Computed values

AlBN2 in P3m1, neutral B vacancy, 36-atom cell | r2SCAN meta-GGA | total spin magnetic moment of the cell: 3.001 μB
YGaI$_4$ in C2/m, neutral yttrium-on-gallium antisite, 36-atom host supercell | RS-DDH (remark: doubtful) | total spin magnetic moment of the cell: 2 μB | largest on-site spin moment: 0.192 μB
ScOI, F substituting for O (site 2 of 2) in a sheet, 1 in 8 | r2SCAN+D3(BJ)-ATM (remark: doubtful: the moment doesn't fit the electron count, so bands are partly filled on this k-mesh) | total spin magnetic moment of the cell: 0.778 μB | largest on-site spin moment: 0.139 μB
SrWO$_4$ in C2/c, nickel dopant on a tungsten site, site fraction 1/4 | r2SCAN+rVV10 | total spin magnetic moment of the cell: 4 μB | largest on-site spin moment: 1.519 μB
Al$_5$P$_3$Sb$_2$ in Imm2, neutral aluminum-on-phosphorus antisite (site 2 of 2), 50-atom host supercell | r2SCAN meta-GGA (remark: doubtful: the moment doesn't fit the electron count, so bands are partly filled on this k-mesh) | total spin magnetic moment of the cell: 1.25 μB | largest on-site spin moment: 0.179 μB
MnSe in P4/nmm, antimony dopant on a manganese site, site fraction 1/16 | HSEsol | total spin magnetic moment of the cell: 4 μB | largest on-site spin moment: 4.312 μB
BaTl$_2$Cr$_2$O$_8$ in R$\bar{3}$m, neutral thallium vacancy, 26-atom host supercell | LDA+U (remark: doubtful) | total spin magnetic moment of the cell: 0.000 μB | largest on-site spin moment: 0.000 μB
Cu2HgSiS4 in Pmn21, Ti substituting for Hg, 1 in 4 | optB88-vdW | total spin magnetic moment of the cell: 1.926 μB | largest on-site spin moment: 1.663 μB
AgCo$_2$GaF$_8$ in Cmmm, neutral hydrogen interstitial, 24-atom host supercell | DFT-LDA (remark: not the ground state) | total spin magnetic moment of the cell: 11 μB | largest on-site spin moment: 2.424 μB
GeS$_2$ in P4$_2$/nmc, scandium dopant on a germanium site, site fraction 1/8 | HSE06+D3(BJ) (remark: doubtful) | total spin magnetic moment of the cell: 0.500 μB | largest on-site spin moment: 0.168 μB
CdSnZnO$_3$ in P2$_1$/m, copper dopant on a zinc site, site fraction 1/4 | PBEsol+SOC | total spin magnetic moment of the cell: 0.997 μB | largest on-site spin moment: 0.529 μB | largest absolute orbital contribution to an atom's magnetic moment: 0.031 μB
YTl$_2$GaI$_6$ in R3, neutral yttrium-on-thallium antisite (site 1 of 2), 30-atom host supercell | r2SCAN meta-GGA | total spin magnetic moment of the cell: 2 μB | largest on-site spin moment: 0.411 μB
rutile SnO$_2$, phosphorus dopant on an oxygen site, doped with 6.25% phosphorus | DFT (PBEsol) | total spin magnetic moment of the cell: 0.926 μB | largest on-site spin moment: 0.459 μB
K$_4$BaU$_3$O$_{12}$ in Im$\bar{3}$m, plutonium dopant on a uranium site, site fraction 1/6 | DFT (PBEsol) | total spin magnetic moment of the cell: 2 μB
CsLi2YBr6 in P1, Cd substituting for Li (site 2 of 2), 1 in 6 | r2SCAN+D3(BJ) | total spin magnetic moment of the cell: 1 μB | largest on-site spin moment: 0.404 μB
La$_2$Ni$_3$IrGe$_4$ in P$\bar{4}$m2, cobalt dopant on a nickel site (5-fold site), site fraction 1/12 | DFT (PBEsol) (remark: doubtful) | total spin magnetic moment of the cell: 0.743 μB | largest on-site spin moment: 0.115 μB
Mg2ScNbO6 in R3, Ru substituting for Nb, 1 in 4 | r2SCAN meta-GGA | total spin magnetic moment of the cell: 3 μB
NaSr$_3$Be$_3$B$_3$O$_9$F$_4$ in R3m, neutral boron vacancy, 46-atom host supercell | r2SCAN+D4 (remark: doubtful: the run may have ended in a false, metastable or unconverged electronic or spin state) | total spin magnetic moment of the cell: 3 μB
CsAgZrF6 in P312, neutral Cs vacancy, 54-atom cell | N12 | total spin magnetic moment of the cell: 1 μB | largest on-site spin moment: 0.125 μB
KMgH$_9$C$_2$O$_{10}$ in P$\bar{1}$, neutral hydrogen vacancy (site 4 of 5), 46-atom host supercell | r2SCAN meta-GGA | total spin magnetic moment of the cell: 1 μB | largest on-site spin moment: 0.418 μB
CaIrO3-type MgGeO$_3$, indium dopant on a germanium site, doped with 16.7% indium | DFT (PBEsol) | total spin magnetic moment of the cell: 1 μB | largest on-site spin moment: 0.153 μB
USAs in P4/nmm, neutral S vacancy, 24-atom cell | HSE06 hybrid DFT | total spin magnetic moment of the cell: 18.9 μB | largest on-site spin moment: 2.305 μB
Ba$_3$Y$_4$O$_9$ in R3, erbium dopant on an yttrium site (site 2 of 4), site fraction 1/8 | DFT (PBEsol) | total spin magnetic moment of the cell: 3 μB | largest on-site spin moment: 2.869 μB
ZrO2 in P42/nmc, Gd substituting for Zr, 1 in 8 | DFT (PBEsol) | total spin magnetic moment of the cell: 6 μB | largest on-site spin moment: 6.726 μB